Calculated properties

Lu2OF4 (Pmma, no. 51) by r2SCAN → density ρ 6.57 g/cm^3, energy relative to competing phases 131 meV per atom, cohesion energy 6.31 eV atom⁻¹
GaRhCl6 (Pnn2, no. 34), spin-unpolarized by r2SCAN → E_form -1.04 eV atom⁻¹
BPS4 (I222, no. 23) by r2SCAN+rVV10 → E_form -0.35 eV atom⁻¹
NaCdPO4 (Fdd2, no. 43) by r2SCAN+rVV10 → energy relative to competing phases 9 meV per atom